isolated Sn⁰–Ba⁰ atom pair, lowest state found, referenced to the free atoms; scalar-relativistic ωB97M-V (remark: not checked against measurements); interatomic potential energy U(r) at r = 1.4 Å: 68.62 eV; interatomic potential energy U(r) at r = 1.5 Å: 48.13 eV; interatomic potential energy U(r) at r = 1.6 Å: 33.63 eV; interatomic potential energy U(r) at r = 1.8 Å: 16.03 eV; interatomic potential energy U(r) at r = 2 Å: 7.237 eV; interatomic potential energy U(r) at r = 2.2 Å: 2.921 eV
an isolated pair of neutral Br and Mo atoms, lowest electronic state found, relative to the separate atoms; scalar-relativistic Hartree-Fock (remark: not checked against measurements); interatomic potential energy U(r) at r = 1.3 Å: 55.23 eV; interatomic potential energy U(r) at r = 1.4 Å: 36.68 eV; interatomic potential energy U(r) at r = 1.5 Å: 24.21 eV; interatomic potential energy U(r) at r = 1.6 Å: 15.63 eV; interatomic potential energy U(r) at r = 1.8 Å: 5.568 eV; interatomic potential energy U(r) at r = 2 Å: 0.806 eV
isolated Se⁰–Kr⁰ atom pair, lowest state found, referenced to the free atoms; scalar-relativistic PBE0 (remark: not checked against measurements); interatomic potential energy U(r) at r = 3.5 Å: 0.012 eV
isolated Li⁰–Rh⁰ atom pair, lowest state found, referenced to the free atoms; scalar-relativistic r2SCAN (remark: not checked against measurements); interatomic potential energy U(r) at r = 0.8 Å: 59.27 eV; interatomic potential energy U(r) at r = 0.9 Å: 35.58 eV; interatomic potential energy U(r) at r = 1 Å: 21.18 eV; interatomic potential energy U(r) at r = 1.1 Å: 12.55 eV; interatomic potential energy U(r) at r = 1.2 Å: 7.452 eV; interatomic potential energy U(r) at r = 1.3 Å: 4.465 eV
isolated Ne⁰–Al⁰ atom pair, lowest state found, referenced to the free atoms; scalar-relativistic Hartree-Fock (remark: not checked against measurements); interatomic potential energy U(r) at r = 0.4 Å: 635.6 eV; interatomic potential energy U(r) at r = 0.45 Å: 467.4 eV; interatomic potential energy U(r) at r = 0.5 Å: 355.6 eV; interatomic potential energy U(r) at r = 0.6 Å: 227.1 eV; interatomic potential energy U(r) at r = 0.7 Å: 150.7 eV; interatomic potential energy U(r) at r = 0.8 Å: 89.12 eV
an isolated pair of neutral Li and Be atoms, lowest electronic state found, relative to the separate atoms; scalar-relativistic CCSD(T) (remark: not checked against measurements); interatomic potential energy U(r) at r = 0.25 Å: 262.4 eV; interatomic potential energy U(r) at r = 0.3 Å: 186.4 eV; interatomic potential energy U(r) at r = 0.35 Å: 135.2 eV; interatomic potential energy U(r) at r = 0.4 Å: 99.51 eV; interatomic potential energy U(r) at r = 0.45 Å: 74.33 eV; interatomic potential energy U(r) at r = 0.5 Å: 56.39 eV
isolated Sc⁰–Hf⁰ atom pair, lowest state found, referenced to the free atoms; scalar-relativistic LDA (remark: not checked against measurements); interatomic potential energy U(r) at r = 0.7 Å: 605.4 eV; interatomic potential energy U(r) at r = 0.8 Å: 355.3 eV; interatomic potential energy U(r) at r = 0.9 Å: 212.8 eV
isolated Ar⁰–K⁰ atom pair, lowest state found, referenced to the free atoms; scalar-relativistic ωB97M-V (remark: not checked against measurements); interatomic potential energy U(r) at r = 1 Å: 96.30 eV; interatomic potential energy U(r) at r = 1.1 Å: 67.56 eV; interatomic potential energy U(r) at r = 1.2 Å: 49.77 eV; interatomic potential energy U(r) at r = 1.3 Å: 37.74 eV; interatomic potential energy U(r) at r = 1.4 Å: 27.87 eV; interatomic potential energy U(r) at r = 1.5 Å: 20.52 eV
an isolated pair of neutral F and Ni atoms, lowest electronic state found, relative to the separate atoms; scalar-relativistic Hartree-Fock (remark: not checked against measurements); interatomic potential energy U(r) at r = 0.125 Å: 12022.0 eV; interatomic potential energy U(r) at r = 0.15 Å: 8660.2 eV; interatomic potential energy U(r) at r = 0.2 Å: 4903.1 eV; interatomic potential energy U(r) at r = 0.25 Å: 3055.1 eV; interatomic potential energy U(r) at r = 0.3 Å: 2051.1 eV; interatomic potential energy U(r) at r = 0.35 Å: 1421.0 eV
an isolated pair of neutral Rb and Cd atoms, lowest electronic state found, relative to the separate atoms; scalar-relativistic ωB97M-V (remark: not checked against measurements); interatomic potential energy U(r) at r = 0.3 Å: 10575.7 eV; interatomic potential energy U(r) at r = 0.35 Å: 7202.0 eV; interatomic potential energy U(r) at r = 0.4 Å: 5094.2 eV; interatomic potential energy U(r) at r = 0.45 Å: 3585.6 eV; interatomic potential energy U(r) at r = 0.5 Å: 2597.5 eV; interatomic potential energy U(r) at r = 0.6 Å: 1479.4 eV
isolated Li⁰–Cr⁰ atom pair, lowest state found, referenced to the free atoms; scalar-relativistic CCSD(T) (remark: not checked against measurements); interatomic potential energy U(r) at r = 0.3 Å: 700.5 eV; interatomic potential energy U(r) at r = 0.35 Å: 477.5 eV; interatomic potential energy U(r) at r = 0.4 Å: 336.8 eV; interatomic potential energy U(r) at r = 0.45 Å: 245.5 eV; interatomic potential energy U(r) at r = 0.5 Å: 184.2 eV; interatomic potential energy U(r) at r = 0.6 Å: 110.5 eV
isolated Mn⁰–Xe⁰ atom pair, lowest state found, referenced to the free atoms; scalar-relativistic r2SCAN (remark: not checked against measurements); interatomic potential energy U(r) at r = 0.7 Å: 657.1 eV; interatomic potential energy U(r) at r = 0.8 Å: 411.0 eV; interatomic potential energy U(r) at r = 0.9 Å: 265.1 eV; interatomic potential energy U(r) at r = 1 Å: 171.1 eV; interatomic potential energy U(r) at r = 1.1 Å: 111.6 eV; interatomic potential energy U(r) at r = 1.2 Å: 75.39 eV
isolated V⁰–Sr⁰ atom pair, lowest state found, referenced to the free atoms; scalar-relativistic LDA (remark: not checked against measurements); interatomic potential energy U(r) at r = 1.2 Å: 49.17 eV; interatomic potential energy U(r) at r = 1.3 Å: 31.46 eV; interatomic potential energy U(r) at r = 1.4 Å: 19.95 eV; interatomic potential energy U(r) at r = 1.5 Å: 12.44 eV; interatomic potential energy U(r) at r = 1.6 Å: 7.606 eV; interatomic potential energy U(r) at r = 1.8 Å: 2.404 eV
isolated N⁰–Ca⁰ atom pair, lowest state found, referenced to the free atoms; scalar-relativistic CCSD(T) (remark: not checked against measurements); interatomic potential energy U(r) at r = 1 Å: 24.07 eV; interatomic potential energy U(r) at r = 1.1 Å: 14.58 eV; interatomic potential energy U(r) at r = 1.2 Å: 9.032 eV; interatomic potential energy U(r) at r = 1.3 Å: 5.571 eV; interatomic potential energy U(r) at r = 1.4 Å: 3.226 eV; interatomic potential energy U(r) at r = 1.5 Å: 1.579 eV
isolated Nb⁰–Mo⁰ atom pair, lowest state found, referenced to the free atoms; scalar-relativistic Hartree-Fock (remark: not checked against measurements); interatomic potential energy U(r) at r = 0.3 Å: 10359.2 eV; interatomic potential energy U(r) at r = 0.35 Å: 7024.6 eV; interatomic potential energy U(r) at r = 0.4 Å: 5011.2 eV; interatomic potential energy U(r) at r = 0.45 Å: 3512.7 eV; interatomic potential energy U(r) at r = 0.5 Å: 2522.9 eV; interatomic potential energy U(r) at r = 0.6 Å: 1414.7 eV
an isolated pair of neutral Ar and Ba atoms, lowest electronic state found, relative to the separate atoms; scalar-relativistic Hartree-Fock (remark: not checked against measurements); interatomic potential energy U(r) at r = 3.25 Å: 0.364 eV; interatomic potential energy U(r) at r = 3.5 Å: 0.264 eV; interatomic potential energy U(r) at r = 3.75 Å: 0.195 eV; interatomic potential energy U(r) at r = 4 Å: 0.142 eV